Simulation summary

a mean-field microkinetic model on r2SCAN+rVV10//rev-vdW-DF2 (worse than guessing on published processes) predicts that Ru(0001) surface under thermal ALD of Ru with [RuCl2(CO)3]2 and B2H6 supplied in turn (doses: 10 Pa for 2 s then 100 Pa for 10 s, with 5 s purges) (remark: this model missed its lab check; the model has no sink for the precursor's carbon, so any that stays limits growth; unlimited, CVD-like growth from an endless supply of gas) has a net Ru atom uptake per ALD cycle at 200 °C of 32 atoms/nm² and a net Ru atom uptake per ALD cycle at 300 °C of 39 atoms/nm².